Calculated properties

| crystal | space group | system | functional | remark | result |
|---|---|---|---|---|---|
| Rb$_{2}$Na$_{2}$ThO$_{4}$ | C2/m, monoclinic | Pb incorporated on the Na sublattice, substitution level 1/6 | mBEEF | - | M$_{tot}$ per cell 1 μ_B; maximum local spin moment 0.026 μ_B |
| CsAgPbF6 | P312 | neutral Li interstitial, 27-atom cell | PBEsol | doubtful: two programs disagree under PBEsol | M$_{tot}$ per cell 0.998 μ_B |
| In$_{3}$Ga$_{5}$P$_{2}$Sb$_{6}$ | Pmm2, orthorhombic | neutral vacant P site (next to 4 Ga), simulation box of 32 atoms | HSE06 | doubtful | M$_{tot}$ per cell 0.000 μ_B; maximum local spin moment 0.000 μ_B |
| CaCu$_{2}$O$_{4}$ | Pmna, orthorhombic | Cd incorporated on the Cu sublattice, substitution level 1/8 | r²SCAN | - | M$_{tot}$ per cell 1 μ_B; maximum local spin moment 0.238 μ_B |
| Cs$_{2}$MgCrH$_{6}$ | P$\bar{3}$m1, trigonal | neutral vacant Cs site, simulation box of 30 atoms | r²SCAN | - | M$_{tot}$ per cell 6.999 μ_B; maximum local spin moment 2.383 μ_B |
| Co$_{7}$Ge$_{2}$Si$_{2}$ | P$\bar{6}$m2, hexagonal | neutral vacant Co site (next to 5 Co, 3 Ge and 3 Si), simulation box of 33 atoms | PBEsol | doubtful | M$_{tot}$ per cell 5.554 μ_B |
| Ga$_{8}$Te$_{4}$Se$_{3}$S | P1, triclinic | Pb incorporated on the Ga sublattice (site 3 of 8), substitution level 1/16 | HSE06+D3(BJ) | doubtful | M$_{tot}$ per cell 0.500 μ_B; maximum local spin moment 0.075 μ_B |
| Cs$_{2}$LiAlCl$_{6}$ | Fm$\bar{3}$m, cubic | Cd incorporated on the Al sublattice, substitution level 1/4 | mBEEF | doubtful | M$_{tot}$ per cell 0.981 μ_B |
| Al$_{7}$P$_{3}$As$_{3}$Sb | Imm2, orthorhombic | neutral vacant P site (site 2 of 3), simulation box of 28 atoms | LDA | doubtful | M$_{tot}$ per cell 0.000 μ_B; maximum local spin moment 0.000 μ_B |
| Ba$_{3}$ZrFe$_{2}$O$_{9}$ | P$\bar{3}$m1, trigonal | S incorporated on the O sublattice (next to 2 Fe), 3.7% S doping | GAM | - | M$_{tot}$ per cell 24 μ_B |
| K$_{2}$Li$_{2}$PbO$_{4}$ | C2/m, monoclinic | neutral vacant K site, simulation box of 27 atoms | PBEsol | - | M$_{tot}$ per cell 1 μ_B; maximum local spin moment 0.130 μ_B |
| plutonium dioxide | Fm$\bar{3}$m, cubic | N incorporated on the O sublattice, substitution level 1/16 | r²SCAN | - | M$_{tot}$ per cell 31 μ_B; maximum local spin moment 4.047 μ_B |